Calculated properties

r²SCAN predicts that TiHfSr$_2$O$_6$ (No. 38) (+1.5% biaxial strain in (001), no Poisson relaxation) has a mean nearest-neighbour distance of 2.099 angstrom, a d$_{min}$(O–first shell) of 1.871 angstrom and a longest center-to-vertex distance in the O coordination polyhedron of 2.098 angstrom.
PBE gives PTO (No. 221) (using the BaTiO$_3$ cell parameters) a mean nearest-neighbour distance of 2.180 angstrom and an average of the 12 shortest interatomic distances from the Pb site of 2.847 angstrom.
PBE gives ZnMnMgN$_3$ (No. 9) (+2.4% biaxial strain in (100), no Poisson relaxation) a mean nearest-neighbour distance of 1.884 angstrom, a d$_{min}$(Mg–first shell) of 2.112 angstrom and a longest center-to-vertex distance in the Mg coordination polyhedron of 2.162 angstrom.
PBEsol gives AlVScAs (No. 6) ([100]–[010] shear strain: +3.38%) a mean nearest-neighbour distance of 2.543 angstrom, a d$_{min}$(V–first shell) of 2.596 angstrom and a longest center-to-vertex distance in the V coordination polyhedron of 2.907 angstrom.
PBEsol gives In$_3$AlO$_6$ (No. 8) (using the AlGa$_3$O$_6$ cell parameters) a mean nearest-neighbour distance of 1.932 angstrom and an average distance from the In site to its first coordination shell of 2.072 angstrom.
PBEsol gives Au$_2$Li (No. 191) (remark: doubtful) a mean nearest-neighbour distance of 2.696 angstrom and an average of the 11 shortest interatomic distances from the Au site of 2.868 angstrom.
PBE predicts that a freestanding sheet of Sn$_2$Hf$_2$TeS$_3$Se$_4$ (strained +1% along both in-plane axes) has a mean nearest-neighbour distance of 2.592 angstrom, a vertical height h between the lowest and highest atoms of 3.354 angstrom, a d$_{min}$(Hf–first shell) of 2.440 angstrom and a longest center-to-vertex distance in the Hf coordination polyhedron of 3.011 angstrom.
PBEsol predicts that GaInAsSb (No. 156) ([0001]–[1$\bar{1}$00] shear strain: +3%) has a mean nearest-neighbour distance of 2.550 angstrom, a d$_{min}$(Sb–first shell) of 2.636 angstrom and a longest center-to-vertex distance in the Sb coordination polyhedron of 2.826 angstrom.
PBEsol gives a sheet of BiSbSe3 a mean nearest-neighbour distance of 2.828 angstrom, a vertical height h between the lowest and highest atoms of 6.946 angstrom, an a-axis lattice constant of 4.051 angstrom, a lattice parameter b of 7.034 angstrom and an average distance from the Se site to its first coordination shell of 2.913 angstrom.
PBE gives Nb$_2$YLaO$_8$ (No. 82) (using the LaScNb$_2$O$_8$ cell parameters) a mean nearest-neighbour distance of 1.949 angstrom and an average of the 8 shortest interatomic distances from the Y site of 2.353 angstrom.
r²SCAN predicts that Nb6SiC2N3 (Amm2) (+1.6% uniaxial strain along [001], other dimensions held) has a mean nearest-neighbour distance of 2.268 angstrom, a d$_{min}$(C–first shell) of 2.232 angstrom and a longest center-to-vertex distance in the C coordination polyhedron of 2.294 angstrom.
PBEsol gives MoW$_2$O$_9$ (No. 65) (+3% biaxial strain in (010), no Poisson relaxation) a mean nearest-neighbour distance of 1.927 angstrom, a d$_{min}$(W–first shell) of 1.909 angstrom and a longest center-to-vertex distance in the W coordination polyhedron of 1.955 angstrom.